Computed values

At the optB88-vdW level, TiMoS2Se2 (P3m1) (remark: doubtful) shows a DOS near E_F (about ±0.2 eV) of 0.201 states/eV per atom. According to SevenNet-l3i5 (machine-learned potential), YbMg2SbBi (P3m1) (uniaxial [0001] strain of -0.75%) has an energy relative to the unstrained structure of 0.244 meV/atom and a uniaxial stress (tension positive) of -0.345 GPa. At the HSE06@PBE level, rutile GeO2 (uniaxial [001] strain of -3%) shows a calculated VBM–CBM gap of 3.55 eV. Experiment gives unstrained GeO2 (rutile, P42/mnm) a band gap of 4.68 eV. At the DFT-PBEsol level, ZrSi6C5Ge2 (R3m) shows a density of 4.067 g/cm^3, an average nearest-neighbour interatomic distance of 2.050 angstrom, an a of 3.131 angstrom, a unit-cell edge length c of 67.12 angstrom and a ⟨d⟩ from the Zr site to its 4 NNs of 2.129 angstrom.